Simulation summary

formula & system & functional & remark & result \\
\hline
CH3CH2CH(ads) → CH3CH2C(ads) + H(ads) on Si-terminated IrSi(011) (axes b < a < c) & - & harmonic transition-state theory on r2SCAN+rVV10//rev-vdW-DF2 & the same calculation in rev-vdW-DF2 missed its lab check on barriers & log10 of the forward rate constant in s⁻¹ at 200 °C 1.8; log10 of the forward rate constant in s⁻¹ at 300 °C 3.9; log10 of the forward rate constant in s⁻¹ at 400 °C 5.3; log10(k_rev/s⁻¹) at 300 °C, per site at unit coverages 7.7 \\
elementary step MoO2I2* + * → MoOI2* + O* on Mo(321) & - & harmonic transition-state theory on rev-vdW-DF2 & this method missed its lab check on barriers; it probably has a faster way to split; further bonds break past the saddle & log10 of the forward rate constant in s⁻¹ at 200 °C 10.5; log10 of the forward rate constant in s⁻¹ at 300 °C 10.8; log10 of the forward rate constant in s⁻¹ at 400 °C 11.1; log10 of the reaction probability per incident gas molecule at 300 °C 0.0 \\
the reaction CHCHCHCHCCHC* + O* → CCHCHCHCCHC* + OH* on Ir(111) & - & harmonic transition-state theory on optB88-vdW//rev-vdW-DF2 & the same calculation in rev-vdW-DF2 missed its lab check on barriers & log10 k_fwd (s⁻¹ per site, unit coverages) at 200 °C -2.2; log10 k_fwd (s⁻¹ per site, unit coverages) at 300 °C 0.5; log10 k_fwd (s⁻¹ per site, unit coverages) at 400 °C 2.5; log10(k_rev/s⁻¹) at 300 °C, per site at unit coverages 1.7 \\
the reaction CH2NCCH* → CHCNCH* + H* on Ru(10-11) & - & harmonic transition-state theory on r2SCAN+rVV10//rev-vdW-DF2 & the same calculation in rev-vdW-DF2 missed its lab check on barriers & log10 of the forward rate constant in s⁻¹ at 200 °C 7.2; log10 of the forward rate constant in s⁻¹ at 300 °C 8.3; log10 of the forward rate constant in s⁻¹ at 400 °C 9.1; log10(k_rev/s⁻¹) at 300 °C, per site at unit coverages 6.7; log10 of the reaction probability per incident gas molecule at 300 °C 0.0 \\
reaction AlH(N(CH3)2)* → Al(N(CH3)2)* + H* on Al-terminated θ-CuAl2(001) & - & harmonic transition-state theory on r2SCAN+rVV10//rev-vdW-DF2 & the same calculation in rev-vdW-DF2 missed its lab check on barriers & log10 of the forward rate constant in s⁻¹ at 200 °C 2.1; log10 of the forward rate constant in s⁻¹ at 300 °C 4.0; log10 of the forward rate constant in s⁻¹ at 400 °C 5.3; log10(k_rev/s⁻¹) at 300 °C, per site at unit coverages 8.3 \\
reaction Hf(N(CH3)2)2* → Hf(CH3NCH2)(N(CH3)2)* + H* on Si-terminated HfSi(210) (axes b < c < a) & - & harmonic transition-state theory on optB88-vdW//rev-vdW-DF2 & the same calculation in rev-vdW-DF2 missed its lab check on barriers; the barrier may be too low, as DFT didn't follow the whole path & log10 of the forward rate constant in s⁻¹ at 200 °C 6.8; log10 of the forward rate constant in s⁻¹ at 300 °C 7.8; log10 of the forward rate constant in s⁻¹ at 400 °C 8.6; log10(k_rev/s⁻¹) at 300 °C, per site at unit coverages 7.6 \\
the reaction Hf(NH)Br* → Hf(NH)* + Br* on Hf/N-terminated HfN(100) & - & harmonic transition-state theory on optB88-vdW//rev-vdW-DF2 & the same calculation in rev-vdW-DF2 missed its lab check on barriers; the program warned about an electronic state & log10 of the forward rate constant in s⁻¹ at 200 °C 4.0; log10 of the forward rate constant in s⁻¹ at 300 °C 5.5; log10 of the forward rate constant in s⁻¹ at 400 °C 6.6; log10(k_rev/s⁻¹) at 300 °C, per site at unit coverages 11.6 \\
reaction Ni(CO)4* → Ni(CO)3* + CO* on Al/Ni-terminated NiAl(110) precovered with 5.3 CH3 per nm² & 0.94 nm² cell & harmonic transition-state theory on optB88-vdW//rev-vdW-DF2 & the same calculation in rev-vdW-DF2 missed its lab check on clean surfaces' barriers; the layer rearranges into a lower form than its reference; counts from the reactant's rearranged layer; the top may be too high, as its layer is in a higher form than the reactant's; may be too fast, as any rise to the separated fragments isn't counted & log10 of the forward rate constant in s⁻¹ at 200 °C 8.2; log10 of the forward rate constant in s⁻¹ at 300 °C 8.6; log10 of the forward rate constant in s⁻¹ at 400 °C 8.8 \\
the reaction SiCl2F* → SiCl2* + F* on Co/Si-terminated CoSi(100) & - & harmonic transition-state theory on r2SCAN+rVV10//rev-vdW-DF2 & the same calculation in rev-vdW-DF2 missed its lab check on barriers; the slab's lower magnetic state isn't used & log10 of the forward rate constant in s⁻¹ at 200 °C 8.1; log10 of the forward rate constant in s⁻¹ at 300 °C 9.0; log10 of the forward rate constant in s⁻¹ at 400 °C 9.5; log10(k_rev/s⁻¹) at 300 °C, per site at unit coverages 11.8 \\
elementary step *NH → *H + *N on W(110) & - & harmonic transition-state theory on rev-vdW-DF2 & this method missed its lab check on barriers & log10 of the forward rate constant in s⁻¹ at 200 °C 1.7; log10 of the forward rate constant in s⁻¹ at 300 °C 3.7; log10 of the forward rate constant in s⁻¹ at 400 °C 5.2; log10(k_rev/s⁻¹) at 300 °C, per site at unit coverages 0.8 \\
reaction Al(N(CH3)2)3F* → Al(N(CH3)2)2F* + N(CH3)2* on Al-terminated γ-TiAl(110) & - & harmonic transition-state theory on RPBE//rev-vdW-DF2 & - & log10 of the forward rate constant in s⁻¹ at 200 °C 8.5; log10 of the forward rate constant in s⁻¹ at 300 °C 9.3; log10 of the forward rate constant in s⁻¹ at 400 °C 9.9; log10(k_rev/s⁻¹) at 300 °C, per site at unit coverages 1.8 \\
elementary step RhCl(PF3)2* + * → Rh(PF3)2* + Cl* on Rh(211) & - & harmonic transition-state theory on rev-vdW-DF2 & this method missed its lab check on barriers; a bond is so stretched that an adsorbate may be little more than its pieces; it probably has a faster way to split & log10 of the forward rate constant in s⁻¹ at 200 °C 11.5; log10 of the forward rate constant in s⁻¹ at 300 °C 11.6; log10 of the forward rate constant in s⁻¹ at 400 °C 11.7 \\
Mo(CO)3* → Mo(CO)2* + CO* on the Si-terminated (10-11) surface of hexagonal MoSi2 & - & harmonic transition-state theory on r2SCAN+rVV10//rev-vdW-DF2 & the same calculation in rev-vdW-DF2 missed its lab check on barriers; no saddle, and the path may rise further & log10 of the forward rate constant in s⁻¹ at 200 °C 8.0; log10 of the forward rate constant in s⁻¹ at 300 °C 8.9; log10 of the forward rate constant in s⁻¹ at 400 °C 9.6 \\
the reaction MoO(NH)Cl4* → MoO(NH)Cl3* + Cl* on Mo/N-terminated β-Mo2N(001) & - & harmonic transition-state theory on rev-vdW-DF2 & this method missed its lab check on barriers & log10 of the forward rate constant in s⁻¹ at 200 °C 12.2; log10 of the forward rate constant in s⁻¹ at 300 °C 12.3; log10 of the forward rate constant in s⁻¹ at 400 °C 12.3; log10(k_rev/s⁻¹) at 300 °C, per site at unit coverages -10.1 \\
SiBrCl3(ads) → SiBrCl2(ads) + Cl(ads) on Si-terminated tetragonal WSi2(112) & - & harmonic transition-state theory on rev-vdW-DF2 & this method missed its lab check on barriers; a lower path, on which other bonds change too, may exist & log10 of the forward rate constant in s⁻¹ at 200 °C 5.9; log10 of the forward rate constant in s⁻¹ at 300 °C 7.2; log10 of the forward rate constant in s⁻¹ at 400 °C 8.2; log10(k_rev/s⁻¹) at 300 °C, per site at unit coverages -6.5; log10 of the reaction probability per incident gas molecule at 300 °C -5.8 \\
elementary step CH3CH(CH2)NC(CH3)O* + * → CH3CH(CH)NC(CH3)O* + H* on Co(0001) & - & harmonic transition-state theory on optB88-vdW//rev-vdW-DF2 & the same calculation in rev-vdW-DF2 missed its lab check on barriers & log10 of the forward rate constant in s⁻¹ at 200 °C 8.8; log10 of the forward rate constant in s⁻¹ at 300 °C 9.6; log10 of the forward rate constant in s⁻¹ at 400 °C 10.2; log10(k_rev/s⁻¹) at 300 °C, per site at unit coverages 7.5 \\
*CH2N → *HCN + *H on CoSi2(111) (Si-terminated) & - & harmonic transition-state theory on r2SCAN+rVV10//rev-vdW-DF2 & the same calculation in rev-vdW-DF2 missed its lab check on barriers & log10 of the forward rate constant in s⁻¹ at 200 °C 2.9; log10 of the forward rate constant in s⁻¹ at 300 °C 4.6; log10 of the forward rate constant in s⁻¹ at 400 °C 5.8; log10(k_rev/s⁻¹) at 300 °C, per site at unit coverages 4.3 \\
loss of a C atom from CCCCC* to the Al/Sc-terminated Al3Sc(111) surface, leaving CCCC* + C* & - & harmonic transition-state theory on r2SCAN+rVV10//rev-vdW-DF2 & the same calculation in rev-vdW-DF2 missed its lab check on barriers & log10 of the forward rate constant in s⁻¹ at 200 °C -2.6; log10 of the forward rate constant in s⁻¹ at 300 °C 0.2; log10 of the forward rate constant in s⁻¹ at 400 °C 2.1 \\
*SiCl2I → *SiClI + *Cl on NiSi2(111) (Si-terminated) & - & harmonic transition-state theory on RPBE//rev-vdW-DF2 & - & log10 of the forward rate constant in s⁻¹ at 200 °C 2.1; log10 of the forward rate constant in s⁻¹ at 300 °C 3.9; log10 of the forward rate constant in s⁻¹ at 400 °C 5.2; log10(k_rev/s⁻¹) at 300 °C, per site at unit coverages 2.8 \\
reaction ScI3* + H* → ScI2* + HI* on Sc/Si-terminated ScSi(010) (axes c < a < b) & - & harmonic transition-state theory on r2SCAN+rVV10//rev-vdW-DF2 & the same calculation in rev-vdW-DF2 missed its lab check on barriers; close to its periodic image, so may depend on the cell's size; no saddle, and the path may rise further & log10 k_fwd (s⁻¹ per site, unit coverages) at 200 °C -17.3; log10 k_fwd (s⁻¹ per site, unit coverages) at 300 °C -11.7; log10 k_fwd (s⁻¹ per site, unit coverages) at 400 °C -7.8; log10(k_rev/s⁻¹) at 300 °C, per site at unit coverages 13.1 \\
elementary step CH3NH2* + * → CH3NH* + H* on Ni(111) & - & harmonic transition-state theory on RPBE//rev-vdW-DF2 & - & log10 of the forward rate constant in s⁻¹ at 200 °C -0.3; log10 of the forward rate constant in s⁻¹ at 300 °C 2.1; log10 of the forward rate constant in s⁻¹ at 400 °C 3.7; log10(k_rev/s⁻¹) at 300 °C, per site at unit coverages 3.5; log10 of the reaction probability per incident gas molecule at 300 °C -11.2 \\
SiH3N(CH3)2(ads) → SiH2N(CH3)2(ads) + H(ads) on TiSi(210) (Si termination, b < c < a setting) & - & harmonic transition-state theory on r2SCAN+rVV10//rev-vdW-DF2 & the same calculation in rev-vdW-DF2 missed its lab check on barriers & log10 of the forward rate constant in s⁻¹ at 200 °C 12.7; log10 of the forward rate constant in s⁻¹ at 300 °C 12.8; log10 of the forward rate constant in s⁻¹ at 400 °C 12.9; log10(k_rev/s⁻¹) at 300 °C, per site at unit coverages 10.1; log10 of the reaction probability per incident gas molecule at 300 °C 0.0 \\
cleavage of hydrogen from surface-bound CH3CH2CH2, with CH3CH2CH and H both staying adsorbed, on C54-TiSi2(111) terminated by silicon & - & harmonic transition-state theory on optB88-vdW//rev-vdW-DF2 & the same calculation in rev-vdW-DF2 missed its lab check on barriers & log10 of the forward rate constant in s⁻¹ at 200 °C 4.5; log10 of the forward rate constant in s⁻¹ at 300 °C 6.0; log10 of the forward rate constant in s⁻¹ at 400 °C 7.0; log10(k_rev/s⁻¹) at 300 °C, per site at unit coverages 8.6 \\
elementary step Ti(cyclo[CCHCHCHCH])* → Ti* + cyclo[CCHCHCHCH]* over Al3Ti(110) with Al termination & - & harmonic transition-state theory on r2SCAN+rVV10//rev-vdW-DF2 & the same calculation in rev-vdW-DF2 missed its lab check on barriers & log10 of the forward rate constant in s⁻¹ at 200 °C -8.7; log10 of the forward rate constant in s⁻¹ at 300 °C -4.8; log10 of the forward rate constant in s⁻¹ at 400 °C -2.1; log10(k_rev/s⁻¹) at 300 °C, per site at unit coverages 11.4 \\
Ta–Cl bond scission of TaCl* to Ta* + Cl* over the Al termination of Al3Ta(110) & - & harmonic transition-state theory on rev-vdW-DF2 & this method missed its lab check on barriers & log10 of the forward rate constant in s⁻¹ at 200 °C 2.5; log10 of the forward rate constant in s⁻¹ at 300 °C 4.3; log10 of the forward rate constant in s⁻¹ at 400 °C 5.5; log10(k_rev/s⁻¹) at 300 °C, per site at unit coverages 11.2 \\
the reaction Ru(tmm)(CO)2* → Ru(tmm)(CO)* + CO* on Al-terminated RuAl(100) & tmm: trimethylenemethane & harmonic transition-state theory on optB88-vdW//rev-vdW-DF2 & the same calculation in rev-vdW-DF2 missed its lab check on barriers; a bond is so stretched that an adsorbate may be little more than its pieces; the barrier may be far too high, as the path may not begin at the reactant's lowest pose & log10 of the forward rate constant in s⁻¹ at 200 °C -2.1; log10 of the forward rate constant in s⁻¹ at 300 °C 0.4; log10 of the forward rate constant in s⁻¹ at 400 °C 2.1 \\
the reaction acac* → CH3C(O)CHC(CH2)O* + H* on Ni/Si-terminated NiSi(111) & acac: acetylacetonate & harmonic transition-state theory on rev-vdW-DF2 & this method missed its lab check on barriers & log10 of the forward rate constant in s⁻¹ at 200 °C 5.7; log10 of the forward rate constant in s⁻¹ at 300 °C 6.8; log10 of the forward rate constant in s⁻¹ at 400 °C 7.7; log10(k_rev/s⁻¹) at 300 °C, per site at unit coverages 4.6 \\
elementary step BHCl* + * → BCl* + H* on Cu(111) & - & harmonic transition-state theory on optB88-vdW//rev-vdW-DF2 & the same calculation in rev-vdW-DF2 missed its lab check on barriers & log10 of the forward rate constant in s⁻¹ at 200 °C 9.5; log10 of the forward rate constant in s⁻¹ at 300 °C 10.1; log10 of the forward rate constant in s⁻¹ at 400 °C 10.6; log10(k_rev/s⁻¹) at 300 °C, per site at unit coverages 9.8 \\
CH2CH(a) → C2H2(a) + H(a) on RhAl(110)-Al/Rh & - & harmonic transition-state theory on r2SCAN+rVV10//rev-vdW-DF2 & the same calculation in rev-vdW-DF2 missed its lab check on barriers & log10 of the forward rate constant in s⁻¹ at 200 °C 6.6; log10 of the forward rate constant in s⁻¹ at 300 °C 7.7; log10 of the forward rate constant in s⁻¹ at 400 °C 8.5; log10(k_rev/s⁻¹) at 300 °C, per site at unit coverages 2.1 \\
reaction Ta(N(CH3)2)(NH3)* → Ta(N(CH3)2)(NH2)* + H* on N-terminated ε-TaN(10-11) & - & harmonic transition-state theory on r2SCAN+rVV10//rev-vdW-DF2 & the same calculation in rev-vdW-DF2 missed its lab check on barriers & log10 of the forward rate constant in s⁻¹ at 200 °C 5.0; log10 of the forward rate constant in s⁻¹ at 300 °C 6.3; log10 of the forward rate constant in s⁻¹ at 400 °C 7.2; log10(k_rev/s⁻¹) at 300 °C, per site at unit coverages -6.5 \\